DFT results

* rutile-type silicon dioxide(110), 12.0 Å film: PW91 conduction band minimum below the vacuum level 4.10 eV; vs measured: SiO2 (amorphous): electron affinity 0.9 eV (300 K, approximate)
* ordered Sn0.5Ge0.5O2(001) in No. 13, 10.1 Å film: DFT-HSE06 conduction band minimum below the vacuum level 6.38 eV